## Hf1 N7 Zr6 (space group I4/mmm)
r2SCAN meta-GGA results
DOS within ~0.4 eV of E_F: 0.314 states/eV per atom

## Au2GeSb (space group Pmmn)
PET-MAD-S 1.6 (machine-learned potential) results
mean atomic volume: 21.6 A^3/atom